First-principles data

ScIr2In (P4/mmm), Pd substituting for Ir, 1 in 16
functional: GGA-PBEsol
ΔE_sub: -0.42 eV

c-Zr3N4 (I-43d), substitutional Sn impurity at the Zr site, 1/12 substitution
functional: DFT-LDA
remark: doubtful: it includes the strain energy of another functional's geometry
ΔE_sub: 5.85 eV

RuLaBa2O6 (R-3), substitutional C impurity at the O site, 1/18 substitution
functional: r²SCAN
remark: not the ground state
ΔE_sub: 5.85 eV

Y4AsSe3 (Pm-3m), substitutional P impurity at the Se site, 1/12 substitution
functional: r²SCAN
remark: doubtful
ΔE_sub: -0.25 eV

Ag2YSi2 (I4/mmm), substitutional Sr impurity at the Y site, 1/5 substitution
functional: HSE
ΔE_sub: 0.83 eV

Hf2VC3 (P-3m1), Ge substituting for C (next to 3 Hf and 3 V), 1 in 12
functional: LAK
remark: doubtful: it includes the strain energy of another functional's geometry
ΔE_sub: 2.62 eV

α-AuTi, substitutional Y impurity at the Ti site, 1/16 substitution
functional: r²SCAN
ΔE_sub: 0.57 eV

SiC (P3m1), substitutional Li impurity at the Si site (site 5 of 5), 1/35 substitution
functional: r²SCAN
ΔE_sub: 5.49 eV